DFT-r2SCAN predicts that intermetallic Sc2MgPd in P4/mmm has a Sc–Pd nearest-neighbor distance of 2.86 Å and a Sc–Mg nearest-neighbor distance of 3.13 Å.
r2SCAN+rVV10 gives C10H8N2Se in P-1 a C–H nearest-neighbor distance of 1.08 Å, a C–N nearest-neighbor distance of 1.33 Å, a NN C–C separation of 1.39 Å and a C–Se nearest-neighbor distance of 1.91 Å.
DFT-r2SCAN predicts that intermetallic Y8IrGa2 in C2/m has a bulk modulus K of 58 GPa.
DFT-r2SCAN gives intermetallic NbCo4Ni in F-43m a Js of 1.01 T and a Fermi-level spin polarization of -53 %.
DFT-r2SCAN gives Zr5NbRh4 in P4/mmm an average Zr Bader charge of 1.39 e, an average Nb Bader charge of -0.65 e and an average Rh Bader charge of -1.58 e.
DFT-r2SCAN predicts that bismuth scandate in R-3 has a m*_DOS (electrons) of 1.3 m_0, an effective conduction band density of states (300 K) of 3.8e+19 cm⁻³, a ΔE to next CB of 1.53 eV, a hole effective mass mp* of 1.7 m_0, a valence band DOS mass of 1.6 m_0 and a Nv at 300 K of 5.1e+19 cm⁻³.
r2SCAN+rVV10 gives C2H2CaO4 in P43212 an elastic stiffness constant C11 of 115 GPa, an elastic stiffness constant C12 of 10.9 GPa, an elastic stiffness constant C13 of 20.9 GPa, an elastic stiffness constant C33 of 36.9 GPa, an elastic stiffness constant C44 of 7.2 GPa and an elastic stiffness constant C66 of 3.7 GPa.
DFT-r2SCAN predicts that intermetallic La2ScPt3Ga4 in P-4m2 has an average La Bader charge of 1.59 e, an average Sc Bader charge of 1.48 e, an average Pt Bader charge of -1.56 e and an average Ga Bader charge of 0.00 e.
DFT-r2SCAN predicts that Rh3GeBi2 in Cmc21 has a Vzz at the Ge nucleus of -6.71 ×10²¹ V/m², a Ge-site field-gradient asymmetry parameter of 0.58, a size of the Ge NMR quadrupolar coupling CQ of 31.8 MHz, a highest nuclear quadrupole resonance frequency of germanium of 5.15 MHz, a Vzz at the Bi nucleus of 45.6 ×10²¹ V/m² and a Bi-site field-gradient asymmetry parameter of 0.64.
DFT-HSE06 gives BaP4Te2 in Pnma a theoretical Eg (direct) of 1.85 eV, a theoretical band-gap energy (incl. SOC) of 1.65 eV and a theoretical lowest direct energy gap with spin–orbit effects of 1.79 eV.
DFT-r2SCAN predicts that intermetallic SrCa2Mg3 in P4/mmm has a G-modulus of 13.5 GPa, a Young's modulus (Y) of 34.3 GPa, a Poisson's ratio of 0.27, a ρ of 2.01 g cm⁻³, a bulk modulus of 24.3 GPa and a universal anisotropy index A^U of 3.8.
DFT-r2SCAN gives Ca2PbSnS4 in P2/m a theoretical bandgap of 1.78 eV.
DFT-r2SCAN predicts that intermetallic V2PdPt3 in Pmm2 has an electronic density of states at the Fermi level N(EF) of 0.53 per eV per atom.
DFT-r2SCAN predicts that Ca2Cu2ZrS5 (calcium copper zirconium sulfide) in C2/m has an elastic stiffness constant C44 of 28.6 GPa, an elastic stiffness constant C55 of 25.1 GPa, an elastic stiffness constant C66 of 43.4 GPa, an elastic stiffness constant C15 of -0.8 GPa, an elastic stiffness constant C25 of 0.1 GPa and an elastic stiffness constant C35 of -14.6 GPa.
r2SCAN + SOC predicts that SnCdCu2Se2S2 in C2 has an energy separation of the spin-split valence bands of 12 meV, a linear-in-k valence-band spin-splitting parameter of 0.52 eV Å, a spin splitting of the conduction band of 9 meV and a linear spin-splitting coefficient of the conduction band of 0.94 eV Å.
r2SCAN+rVV10 gives SbAs3 in R3m an average Sb Bader charge of 0.42 e and an average As Bader charge of -0.14 e.